First-principles data

Formula, System, Theory, Remark, Result
HF/AcOH-induced Si–O scission in Si(OH)2F-OSiH3 (a cluster mimicking SiO2) in aqueous medium, associative route in 1 M pre-associated etchant with 3 extra explicit solvent waters, ωB97M-V/C-PCM//B3LYP-D4, this method missed its lab check, G(reactant complex) − G(separated reactants) at 25 °C 17.6 kJ/mol
the aqueous cleavage of the Si-O bond of SiF3-OAl(OH)2(H2O) (a cluster model of a silicate of Al) by H3PO4, "3 further explicit waters, etchant at 1 mol/L, associative path", PBE0-D3(BJ)/SMD//B3LYP-D4, "this method missed its lab check; includes the metal's uptake of water; the metal may hold too few waters; forms with a further bridge, which can be much lower, were left out", G(reactant complex) − G(separated reactants) at 25 °C -20.4 kJ/mol; activation free energy ΔG‡ from the isolated reactants to TS1 at 25 °C (H transfer with formation of the Si-O bond) 9.0 kJ/mol; Gibbs free energy of the first intermediate (adduct) relative to the separated reactants at 25 °C -21.9 kJ/mol; free energy at 25 °C of the second activated complex (2 hydrogen transfers) relative to the sum of the individual reactant free energies 10.9 kJ/mol; ΔG(separated reactants → adduct Int2) at 25 °C -1.0 kJ/mol; free-energy change at 25 °C on going from the isolated reactants to the third transition state (formation of the Si-O bond) 6.7 kJ/mol
aqueous-phase Si–Br bond breaking induced by the OH⁻ ion in Si(SiH3)3–Br (model cluster for halogen-etched silicon), "4 extra explicit H2O, [etchant] = 1 M, direct route, no adduct", LC-ωPBE-D3(BJ)/SMD//B3LYP-D4, this method missed its lab check, "G(reactant complex) − G(separated reactants) at 25 °C 31.3 kJ/mol; relative free energy of the product complex (PC) at 25 °C, with the sum of the isolated reactants set to zero -80.6 kJ/mol"
"Ga–O bond scission in Ga(OH)2(H2O)–OZn(OH)(H2O)2 (cluster model of In-, Ga-, Zn- or Sn-based oxides like IGZO or ITO) by H3PO4 in water", "3 extra explicit H2O, [etchant] = 1 M, direct route, no adduct", r2SCAN-D4/SMD//B3LYP-D4, "this method missed its lab check; includes the metal's uptake of water; the metal may hold too few waters; forms with a further bridge, which can be much lower, were left out", "G(reactant complex) − G(separated reactants) at 25 °C -65.2 kJ/mol; Gibbs free energy of the TS relative to separated reactants, Ga-O formation with Ga-O cleavage and H transfer, at 25 °C -30.3 kJ/mol; relative free energy of the product complex (PC) at 25 °C, with the sum of the isolated reactants set to zero -72.1 kJ/mol"
the aqueous cleavage of the Si-N bond of Si(NH2)(OH)2-NHSiH3 (a cluster model of silicon nitride) by HF with H3PO4, "3 further explicit waters, etchant at 1 mol/L, its parts already together, associative path", ωB97M-V/SMD//B3LYP-D4, this method missed its lab check, "G(reactant complex) − G(separated reactants) at 25 °C -9.1 kJ/mol; Gibbs free energy of the first transition state (Si-O bond formation) relative to the separated reactants at 25 °C 10.8 kJ/mol; Gibbs free energy of the first intermediate (adduct) relative to the separated reactants at 25 °C -16.0 kJ/mol; Gibbs energy ΔG of transition state 2 (transfer of hydrogen) relative to the infinitely separated reactants at 25 °C -0.4 kJ/mol; ΔG(separated reactants → adduct Int2) at 25 °C -39.5 kJ/mol; ΔG‡ of TS3 for Si–F formation with H transfer at 25 °C, measured from the separated reactants -7.0 kJ/mol"
Si-O bond-breaking step in wet etching of SiO2 (modeled by the Si(OH)3-OSi(OSiH3)3 cluster) by liquid water, "associative route in pure H₂O, 3 explicit waters in addition to the reactants", ωB97M-V/C-PCM//B3LYP-D4, this method missed its lab check, "G(reactant complex) − G(separated reactants) at 25 °C 13.2 kJ/mol; Gibbs free energy of the first intermediate (adduct) relative to the separated reactants at 25 °C 49.5 kJ/mol; ΔG(separated reactants → adduct Int2) at 25 °C 85.4 kJ/mol; TS3 free energy referenced to the free reactants (H transfer, 25 °C) 79.1 kJ/mol; Int3 adduct free energy vs. free reactants (25 °C) 73.8 kJ/mol; relative free energy of the product complex (PC) at 25 °C, with the sum of the isolated reactants set to zero 29.4 kJ/mol"
aqueous cleavage of the Si-Si bond of Si(OH)3-SiH2CH3 (a cluster model of carbon-doped silicon) by water, "associative route in pure H₂O, 3 explicit waters in addition to the reactants", ωB97M-V/SMD//B3LYP-D4, this method missed its lab check, "G(reactant complex) − G(separated reactants) at 25 °C 13.8 kJ/mol; relative Gibbs free energy of TS1 (Si-O bond forming and 3 H transfers, 25 °C, separated reactants set to zero) 109.4 kJ/mol; G(adduct intermediate) − G(separated reactants) at 25 °C 52.2 kJ/mol; G(TS2) − G(separated reactants) for Si–Si breaking with 4 H transfers at 25 °C 122.5 kJ/mol; relative free energy of the product complex (PC) at 25 °C, with the sum of the isolated reactants set to zero -105.7 kJ/mol"
"Si(OH)3-C6H5 cluster (modelling a low-k film, as deposited or after a plasma) undergoing Si-C bond cleavage by HF2⁻ in water", "3 extra explicit H2O, [etchant] = 1 M, associative pathway", ωB97M-V/C-PCM//B3LYP-D4, this method missed its lab check, "G(reactant complex) − G(separated reactants) at 25 °C 5.0 kJ/mol; Gibbs free energy of the first transition state (Si-F bond formation) relative to the separated reactants at 25 °C 54.3 kJ/mol; G(adduct intermediate) − G(separated reactants) at 25 °C 35.6 kJ/mol; ΔG of TS2 vs. separated reactants (Si–C cleavage + H transfer, 25 °C) 127.2 kJ/mol; relative free energy of the product complex (PC) at 25 °C, with the sum of the isolated reactants set to zero -93.2 kJ/mol"
"Si(OH)3-CH2F cluster (modelling a low-k film, as deposited or after a plasma) undergoing Si-C bond cleavage by OH⁻ in water", "3 extra explicit H2O, [etchant] = 1 M, associative pathway", r2SCAN-D4/SMD//B3LYP-D4, this method missed its lab check, "G(reactant complex) − G(separated reactants) at 25 °C -18.4 kJ/mol; Gibbs free energy of the first transition state (Si-O bond formation) relative to the separated reactants at 25 °C 28.5 kJ/mol; G(adduct intermediate) − G(separated reactants) at 25 °C 4.4 kJ/mol; ΔG of TS2 vs. separated reactants (Si–C cleavage + H transfer, 25 °C) 88.0 kJ/mol; relative free energy of the product complex (PC) at 25 °C, with the sum of the isolated reactants set to zero -122.3 kJ/mol"
the aqueous cleavage of the In-N bond of InCl2(H2O)-NHIn(OH)2(H2O) (a cluster model of InN) by OH⁻, "3 further explicit waters, etchant at 1 mol/L, hydrolysis", r2SCAN-D4/SMD//B3LYP-D4, "this method missed its lab check; includes the metal's uptake of water; the metal may hold too few waters; forms with a further bridge, which can be much lower, were left out", "G(reactant complex) − G(separated reactants) at 25 °C -69.0 kJ/mol; activation free energy ΔG‡ for breaking the In-N bond at 25 °C (referenced to infinitely separated reactants) -13.2 kJ/mol; relative free energy of the product complex (PC) at 25 °C, with the sum of the isolated reactants set to zero -83.7 kJ/mol"
aqueous Sn-O scission with F⁻ as the etching species (Sn(OH)3-OSn(OH)3 cluster for SnO2), "no additional explicit H2O molecules, 1 mol/L etchant, path in which the incoming group first binds to the metal", LC-ωPBE-D3(BJ)/SMD//B3LYP-D4, "this method missed its lab check; includes the metal's uptake of water; the metal may hold too few waters; with so few waters the separated reactants lie too high, so the etchant seems too reactive; forms with a further bridge, which can be much lower, were left out", G(reactant complex) − G(separated reactants) at 25 °C -48.9 kJ/mol
"AlF2(H2O)–OAl(OH)2(H2O) + H3O⁺(aq) (Al–O acid hydrolysis, Al2O3 cluster model)", hydrolysis in 1 M etchant with 3 extra explicit solvent waters, r2SCAN-D4/SMD//B3LYP-D4, "this method missed its lab check; includes the metal's uptake of water; the metal may hold too few waters; forms with a further bridge, which can be much lower, were left out", "G(reactant complex) − G(separated reactants) at 25 °C -52.4 kJ/mol; activation free energy ΔG‡ for breaking the Al-O bond at 25 °C (referenced to infinitely separated reactants) -12.7 kJ/mol; relative free energy of the product complex (PC) at 25 °C, with the sum of the isolated reactants set to zero -37.6 kJ/mol"
aqueous Ge-Si scission with F⁻ as the etching species (GeH2(SiH3)-SiH3 cluster for SiGe), "no further explicit waters, etchant at 1 mol/L, direct path with no adduct", ωB97M-V/C-PCM//B3LYP-D4, "this method missed its lab check; with so few waters the separated reactants lie too high, so the etchant seems too reactive", "G(reactant complex) − G(separated reactants) at 25 °C 16.6 kJ/mol; relative free energy of the product complex (PC) at 25 °C, with the sum of the isolated reactants set to zero 87.3 kJ/mol"
aqueous cleavage of the Si-O bond of Si(CH2CH2CF3)(OH)2-OSiH3 (a cluster model of a low-k film or a silane's monolayer) by HF, "3 extra explicit H2O, [etchant] = 1 M, associative pathway", PBE0-D3(BJ)/SMD//B3LYP-D4, this method missed its lab check, "G(reactant complex) − G(separated reactants) at 25 °C 17.8 kJ/mol; activation free energy ΔG‡ from the isolated reactants to TS1 at 25 °C (H transfer with formation of the Si-F bond) 65.7 kJ/mol; Gibbs free energy of the first intermediate (adduct) relative to the separated reactants at 25 °C 59.0 kJ/mol; ΔG(separated reactants → adduct Int2) at 25 °C 54.7 kJ/mol; relative free energy of the product complex (PC) at 25 °C, with the sum of the isolated reactants set to zero 12.1 kJ/mol"
aqueous-phase attack of the H2F3⁻ ion that cleaves the Si–N bond of Si(NH2)(OH)2-NH2 (a cluster representing silicon nitride), "3 extra explicit H2O, [etchant] = 1 M, associative pathway", DLPNO-CCSD(T)/CBS//B3LYP-D4 plus ωB97M-V/SMD solvation, this method missed its lab check, "G(reactant complex) − G(separated reactants) at 25 °C -12.2 kJ/mol; activation free energy ΔG‡ from the isolated reactants to TS1 at 25 °C (H transfer with formation of the Si-F bond) 24.4 kJ/mol; Gibbs free energy of the first intermediate (adduct) relative to the separated reactants at 25 °C -44.3 kJ/mol; ΔG(separated reactants → adduct Int2) at 25 °C -43.9 kJ/mol; free-energy change from the separated reactants to the second transition state (Si–N bond scission accompanied by hydrogen transfer) at 25 °C -28.2 kJ/mol; relative free energy of the product complex (PC) at 25 °C, with the sum of the isolated reactants set to zero -68.7 kJ/mol"
the aqueous cleavage of the Si-N bond of Si(NHSiH3)2(NH2)-NHSiH3 (a cluster model of silicon nitride) by water (helped by NH3), "3 further explicit waters, etchant at 1 mol/L, associative path", ωB97M-V/SMD//B3LYP-D4, this method missed its lab check, "G(reactant complex) − G(separated reactants) at 25 °C 22.2 kJ/mol; activation free energy ΔG‡ from the isolated reactants to TS1 at 25 °C (H transfer with formation of the Si-O bond) 66.5 kJ/mol; Gibbs free energy of the first intermediate (adduct) relative to the separated reactants at 25 °C 65.8 kJ/mol; Gibbs energy ΔG of transition state 2 (transfer of hydrogen) relative to the infinitely separated reactants at 25 °C 69.9 kJ/mol; ΔG(separated reactants → adduct Int2) at 25 °C 9.4 kJ/mol; TS3 free energy referenced to the free reactants (H transfer, 25 °C) 64.0 kJ/mol"
Si–N bond cleavage by F⁻ in the silicon nitride cluster model SiF3-NHSiH3 in aqueous solution, "6 extra explicit H2O, [etchant] = 1 M, associative pathway", LC-ωPBE-D3(BJ)/SMD//B3LYP-D4, this method missed its lab check, "G(reactant complex) − G(separated reactants) at 25 °C 10.4 kJ/mol; Gibbs free energy of the first transition state (Si-F bond formation) relative to the separated reactants at 25 °C 21.3 kJ/mol; Gibbs free energy of the first intermediate (adduct) relative to the separated reactants at 25 °C -30.4 kJ/mol; G_rel(TS2) at 25 °C (Si–O bond making, isolated reactants = 0) -1.8 kJ/mol; ΔG(separated reactants → adduct Int2) at 25 °C -9.4 kJ/mol; TS3 free energy referenced to the free reactants (H transfer, 25 °C) -3.1 kJ/mol"
acid-hydrolytic rupture of the Si–N linkage of Si(OH)3-NHSiH3 (a molecular model of silicon nitride) by H3O⁺ in aqueous media, "4 extra explicit H2O, [etchant] = 1 M, associative pathway", ωB97M-V/C-PCM//B3LYP-D4, this method missed its lab check, "G(reactant complex) − G(separated reactants) at 25 °C 10.7 kJ/mol; Gibbs free energy of the first transition state (Si-O bond formation) relative to the separated reactants at 25 °C 25.1 kJ/mol; Gibbs free energy of the first intermediate (adduct) relative to the separated reactants at 25 °C 5.1 kJ/mol; ΔG(separated reactants → adduct Int2) at 25 °C 28.2 kJ/mol; G_rel of the 3rd TS (Si-N bond-breaking step, T = 25 °C, zero at isolated reactants) 33.1 kJ/mol; relative free energy of the product complex (PC) at 25 °C, with the sum of the isolated reactants set to zero -46.5 kJ/mol"